Simulation summary

Pd3PtNi6 in Pm, Pm order with 18% unlike pairs; PET-OMat-S (machine-learned potential); configurational energy relative to the ordered Pm structure containing 54% unlike pairs: -11.69 meV/atom